DFT results

Formula; System; Method; Hirshfeld partial charge on boron [e]; Hirshfeld partial charge on the amido ligand [e]; Least positive Hirshfeld charge on one tert-butylamido ligand [e]; Most positive Hirshfeld charge on one tert-butylamido ligand [e]; Hirshfeld N_α − N_β for the B atom; Hirshfeld spin population on the NH2 ligand
gaseous B(NH2)(NHtBu)2⁺; doublet, cation of: aminobis(tert-butylamino)borane; ωB97X-D3(BJ); 0.23; 0.00; 0.32; 0.46; 0.00; -0.02